Calculated properties

TlMnVS3 in Cmcm
functional: r²SCAN
hole mass (along c): 1.2 m_e
hole mass (along a): 1.8 m_e
hole mass (along b): 4.6 m_e

LaIr5P2 in Immm, orthorhombic
functional: r²SCAN
electrons per atom (filled shells, La 5d): 2.2
band centre from the Fermi level (filled shells, La 5d): -3.24 eV
electrons per atom (filled shells, La 4f): 0.3
band centre from the Fermi level (filled shells, La 4f): -1.83 eV
electrons per atom (filled shells, Ir 5d): 7.9
band centre from the Fermi level (filled shells, Ir 5d): -3.21 eV

In2PaBr6 in P21/c, monoclinic
functional: r2SCAN+rVV10
energy of formation: -1.28 eV/atom

EuCrF6 in Fm-3m, cubic
functional: r2SCAN+U
other spins edge below the valence band top: 2.20 eV
other spins edge above the conduction band bottom: 3.82 eV